Computed values

Formula, Symmetry, Case, Method, Remark, Formation energy with Fermi level in mid gap [eV]
CdHgTe2, "P3m1, No. 156", "mercury-on-cadmium antisite, growth conditions most conducive to defect formation", r2SCAN+rVV10 with HSE06 band edges, -, 0.00
HfBaF6, "Cmme, No. 67", "fluorine monovacancy, Wyckoff 16o, x = 0.19, y = 0.13, z = 0.75, most favourable growth conditions for forming this defect", r2SCAN with HSE06 band edges, further charges may be stable, -1.71
Al5Y3O12 garnet, -, "ruthenium on the yttrium site, growth conditions most conducive to defect formation", r2SCAN with HSE06 band edges, -, 2.33
CaZnOS, P63mc, "La on Ca's site, in the growth that favours it most", r2SCAN with HSE06 band edges, further charges may be stable, -0.01
Ca2BiO6As, "Cmc2_1, No. 36", "calcium monovacancy, growth conditions most conducive to defect formation", r2SCAN with HSE06 band edges, -, 1.11
Al2AsP, P-4m2, "P on Al's site, in the growth that favours it most", r2SCAN with HSE06 band edges, -, 1.85
CsSbF6, R-3, "Mo on Sb's site, in the growth that favours it most", r2SCAN with HSE06 band edges, -, -0.03
GaNi2Ti2Sb, "I-42d, No. 122", "tellurium on the antimony site, growth conditions most conducive to defect formation", r2SCAN with HSE06 band edges, further charges may be stable, -0.01
BiS2, "C2/m, No. 12", "arsenic on the sulfur site, 4i site at (0.42, 0, 0.47), under the growth conditions most favorable for the defect", r2SCAN+rVV10 with HSE06 band edges, -, 1.06
Zr2CaTeO8, "Cmmm, No. 65", "holmium on the calcium site, growth conditions most conducive to defect formation", r2SCAN with HSE06 band edges, -, -0.09
Li4CaB10O16(OH)4, Pnc2, "Mg on Li's site, site 4c at 0.32 0.55 0.19, in the growth that favours it most", r2SCAN with HSE06 band edges, -, 0.96
In3CuP2Te2, "P-4m2, No. 115", "neodymium on the indium site, 2f position, fractional coordinates 0.5, 0.5, 0.26, optimal growth conditions for forming this defect", r2SCAN+rVV10 with HSE06 band edges, -, 1.77
MgGeTe2, "R-3m, No. 166", "magnesium monovacancy, growth conditions most conducive to defect formation", r2SCAN+rVV10 with HSE06 band edges, "Its formation energy is below zero at every Fermi level, so either the crystal takes up this defect in bulk, or a competing phase that would limit it isn't listed", -0.89
InCdPSe, "R3m, No. 160", "yttrium on the cadmium site, growth conditions most conducive to defect formation", r2SCAN+rVV10 with HSE06 band edges, -, 0.85
CaCN2, R-3m, "P on N's site, in the growth that favours it most", r2SCAN with HSE06 band edges, further charges may be stable, 2.52
Hf2TeS6, "C2/m, No. 12", "fluorine on the sulfur site, 4i site at (0.49, 0, 0.74), under the growth conditions most favorable for the defect", r2SCAN+rVV10 with HSE06 band edges, further charges may be stable, 0.83
Al2InSb3, "Cc, No. 9", "aluminum-on-indium antisite, growth conditions most conducive to defect formation", r2SCAN+rVV10 with HSE06 band edges, -, 0.06
AlCdCuTe3, "Cm, No. 8", "magnesium on the aluminum site, growth conditions most conducive to defect formation", r2SCAN+rVV10 with HSE06 band edges, further charges may be stable, -0.12
GaCdPS, "R3m, No. 160", "sulfur-on-phosphorus antisite, growth conditions most conducive to defect formation", r2SCAN with HSE06 band edges, -, 0.10
In2SrO4, "Pnma, No. 62", "cobalt on the indium site, growth environment most conducive to this defect, lattice site 4c (0.08, 0.25, 0.89)", r2SCAN with HSE06 band edges, further charges may be stable, 1.06
Y4N2S3, "Pnnm, No. 58", "sulfur monovacancy, 4g position, fractional coordinates 0.3, 0.8, 0, growth environment where the defect forms most readily", r2SCAN with HSE06 band edges, further charges may be stable, 0.23
NaSi, C2/c, "Ge on Si's site, site 8f at 0.06 0.2 0.69, in the growth that favours it most", r2SCAN with HSE06 band edges, -, 0.03
stannite Cu2ZnGeSe4, I-42m, "Zn on Cu's site, in the growth that favours it most", r2SCAN with HSE06 band edges, -, 0.33
ZnCu2SiSe2S2, "C2, No. 5", "magnesium on the copper site, growth conditions most conducive to defect formation", r2SCAN with HSE06 band edges, -, 1.10